DFT results

The silicon vacancy (V_Si) in δ′-strontium metasilicate (#14) (Wyckoff 4e, x = 0.16, y = 0.09, z = 0.41) was studied in r2SCAN with HSE06 band edges, where its unpaired electron count at charge +2 equals 0.00, its unpaired electron count at charge +1 equals 1, its unpaired electron count at charge 0 equals 2, its unpaired electron count at charge -1 equals 1, its unpaired electron count at charge -2 equals 0.00 and its unpaired electron count at charge -3 equals 1.
Within r2SCAN with HSE06 band edges, N on S's site in Mg2HgZnS4 (I-42m) is found to have an unpaired electron count at charge +2 of 1, an unpaired electron count at charge +1 of 0.00 and an unpaired electron count at charge -1 of 0.00.